Simulation summary

When a surface Zr atom (bonded to 6 O, and to Cl of the adsorbate; 1.6 Å below the adsorbate-free surface's top heavy atom; one of 2 alike) beside intact adsorbed HfCl4 on OH-terminated m-ZrO2(-111) (4.5 bridging OH nm⁻²) (coverage = 0.75/nm2) is calculated with PBEsol ΔSCF on r2SCAN+rVV10 geometries (remark: its lab check passed, but had no case like this; a bond of the surface opens; less sure for a transition metal in a compound), the Zr 3d5/2 binding energy shift relative to the substrate peak is 0.12 eV. We ran PBE0-D3(BJ)//ωB97X-D3(BJ) on the gas-phase ion-pair formation e⁻ + LaCp3 → LaCp2⁺ + Cp⁻ + e⁻ (remark: not checked against measurements) and found that its Eth (thermochemical, 0 K) is 6.97 eV.